DFT results

crystal & symmetry & method & result & experiment \\
\hline
Ga5As3Te3 & Cm & HSE06 with spin-orbit coupling & HSE06 band-gap energy (SOC included) 0.14 eV; HSE06 spin-splitting energy ΔE at the VBM 33 meV; linear-in-k spin-splitting parameter of the valence band edge from HSE06 1.80 eV Å; Rashba contribution to the spin texture at the valence band edge (HSE06) 78 %; fraction of the valence-band-edge spin texture along a single axis (HSE06) 91 %; HSE06 overall share of valence-band-edge spins along a single axis 86 % & - \\
SnIn5Sb3Te & P1, no. 1 & HSE06 with spin-orbit coupling & HSE06 band-gap energy (SOC included) 0.00 eV & - \\
BiTeI & P3m1 & HSE06 with spin-orbit coupling & HSE06 band-gap energy (SOC included) 0.44 eV; HSE06 spin-splitting energy ΔE at the VBM 245 meV; spin splitting at the bottom of the conduction band with the HSE06 hybrid functional 315 meV; linear-in-k spin-splitting parameter of the conduction band edge from HSE06 3.49 eV Å; Rashba character of the spin texture around the conduction band minimum in HSE06 100 %; fraction of the CBM spin texture along a single axis (HSE06) 50 % & optical gap 0.46 eV (light polarised E parallel to c, possibly direct transition) \\
TlTeS & P1 & HSE06 with spin-orbit coupling & HSE06 band-gap energy (SOC included) 1.25 eV; HSE06 spin-splitting energy ΔE at the VBM 64 meV; linear-in-k spin-splitting parameter of the valence band edge from HSE06 0.50 eV Å; Rashba contribution to the spin texture at the valence band edge (HSE06) 43 %; fraction of the valence-band-edge spin texture along a single axis (HSE06) 99 %; HSE06 overall share of valence-band-edge spins along a single axis 99 % & - \\